First-principles data

ion-pair dissociation of gaseous TiF into Ti⁺ and F⁻ by electron impact
functional: B2GP-PLYP-D3(BJ)//ωB97X-D3(BJ)
remark: not checked against measurements
thermodynamic energy threshold E_thr at 0 K: 9.17 eV

gas-phase dissociative ionization e⁻ + Zr(OiPr)3 → Zr(OiPr)2⁺ + OiPr + 2 e⁻
functional: r2SCAN-D4//ωB97X-D3(BJ)
remark: not checked against measurements
thermodynamic energy threshold E_thr at 0 K: 10.56 eV

H-loss channel forming TiHCl₂⁻ in DEA to gaseous TiH₂Cl₂
functional: PBE0-D3(BJ)//ωB97X-D3(BJ)
remark: not checked against measurements
thermodynamic energy threshold E_thr at 0 K: 0.28 eV

SiH(OH)⁺ + O + 2e⁻ channel in electron ionization of gaseous Si(O)H(OH)
functional: PBE0-D3(BJ)//ωB97X-D3(BJ)
remark: not checked against measurements
thermodynamic energy threshold E_thr at 0 K: 14.76 eV

gas-phase dissociative electron attachment e⁻ + SiF4(PMe3) → SiF4⁻ + PMe3
functional: PBE0-D3(BJ)//ωB97X-D3(BJ)
remark: not checked against measurements
thermodynamic energy threshold E_thr at 0 K: 0.54 eV

gas-phase dissociative attachment (e + Ag(C₂H₄) → C₂H₄ + Ag⁻)
functional: r2SCAN-D4//ωB97X-D3(BJ)
remark: not checked against measurements
thermodynamic energy threshold E_thr at 0 K: -1.04 eV

gas-phase dissociative electron attachment e⁻ + SnCl3(NMe2) → SnCl3 + NMe2⁻
functional: ωB97M-V//ωB97X-D3(BJ)
remark: not checked against measurements
thermodynamic energy threshold E_thr at 0 K: 2.01 eV

gas-phase electron-impact dissociative ionization ScCl₂Br + e⁻ → Br⁺ + ScCl₂ + 2e⁻
functional: CCSD(T)//ωB97X-D3(BJ)
remark: not checked against measurements
thermodynamic energy threshold E_thr at 0 K: 16.45 eV

gas-phase ion-pair formation e⁻ + SnMe3(OMe) → SnMe3⁺ + OCH3⁻ + e⁻
functional: r2SCAN-D4//ωB97X-D3(BJ)
remark: not checked against measurements
thermodynamic energy threshold E_thr at 0 K: 8.27 eV

gas-phase dissociative ionization e⁻ + InMe3 → InMe2 + CH3⁺ + 2 e⁻
functional: PBE0-D3(BJ)//ωB97X-D3(BJ)
remark: not checked against measurements
thermodynamic energy threshold E_thr at 0 K: 12.59 eV

gas-phase dissociative electron attachment e⁻ + Mo(NtBu)(OH)2 → Mo(OH)2 + NtBu⁻
functional: ωB97M-V//ωB97X-D3(BJ)
remark: not checked against measurements; a ground state's spin is unsure
thermodynamic energy threshold E_thr at 0 K: 4.46 eV

gas-phase ion-pair dissociation e⁻ + MoO₂(OH)₂ → MoO(OH)₂⁺ + O⁻ + e⁻
functional: ωB97M-V//ωB97X-D3(BJ)
remark: not checked against measurements
thermodynamic energy threshold E_thr at 0 K: 12.82 eV

gas-phase dissociative electron attachment e⁻ + FeCpH → FeH + Cp⁻
functional: PBE0-D3(BJ)//ωB97X-D3(BJ)
remark: not checked against measurements
thermodynamic energy threshold E_thr at 0 K: 1.95 eV

the gas-phase dissociative electron attachment e⁻ + C2F5 → CF3⁻ + CF2, parent molecule: pentafluoroethyl radical
functional: PBE0-D3(BJ)//ωB97X-D3(BJ)
remark: not checked against measurements
thermodynamic energy threshold E_thr at 0 K: 1.08 eV

the gas-phase dissociative ionization e⁻ + SnF(NH2)3 → SnF(NH2)2 + NH2⁺ + 2 e⁻
functional: CCSD(T)//ωB97X-D3(BJ)
remark: not checked against measurements
thermodynamic energy threshold E_thr at 0 K: 14.32 eV

reaction PtI₃(g) + e⁻ → PtI₂(g) + I⁻(g)
functional: r2SCAN-D4//ωB97X-D3(BJ)
remark: not checked against measurements
thermodynamic energy threshold E_thr at 0 K: -1.58 eV